Computed values

- reduced-density amorphous InGaZnO₄ (ρ = 5.24 g cm⁻³), O atom (bonded to 1 In, 1 Ga and 1 Zn at 1.82 to 2.07 Å), quenched sample no. 4, free of defects: r2SCAN (remark: such values missed their lab check; a learned potential made the glass) ¹⁷O NMR quadrupolar coupling parameter C_Q 5.49 MHz, asymmetry parameter η of the electric field gradient tensor 0.35
- amorphous oxide with a metal composition of In:Ga:Zn = 1:1:4, O atom (bonded to 2 In and 2 Zn; 2.73 Å from the defect) at interstitial H (charge -1; as H on metal; nearest metals Zn at 1.6 Å, Zn at 2.0 Å, Zn at 2.5 Å, Zn at 2.7 Å and Zn at 3.1 Å): HSE06 on r²SCAN geometries (remark: such values missed their lab check; a learned potential made the glass; usually not the lowest form at this charge) ¹⁷O NMR quadrupolar coupling parameter C_Q -2.24 MHz
- amorphous oxide with a metal composition of In:Ga:Zn = 2:1:1, O atom (bonded to 1 In, 1 Ga and 1 Zn at 1.84 to 2.07 Å), quenched sample no. 1, free of defects: r2SCAN (remark: such values missed their lab check; a learned potential made the glass) ¹⁷O NMR quadrupolar coupling parameter C_Q 4.94 MHz, asymmetry parameter η of the electric field gradient tensor 0.69
- amorphous oxide with a metal composition of In:Ga:Zn = 3:1:2, O atom (bonded to 3 In and 1 Zn at 2.05 to 2.40 Å), quenched sample no. 2, free of defects: HSE06 on r²SCAN geometries (remark: such values missed their lab check; a learned potential made the glass) ¹⁷O NMR quadrupolar coupling parameter C_Q 4.43 MHz